Calculations on WTiSn2S8 (C2/m, no. 12) with PET-MAD-S 1.6 (machine-learned potential) yield a Voigt–Reuss–Hill shear modulus of 26.84 GPa, a Young's modulus (Voigt–Reuss–Hill average) of 65.72 GPa, a Poisson's ratio (Hill) of 0.225, a polycrystalline longitudinal elastic wave velocity vl of 4.102 km/s, a polycrystalline shear wave velocity of 2.445 km/s and a Debye temperature derived from elastic moduli of 286.0 K.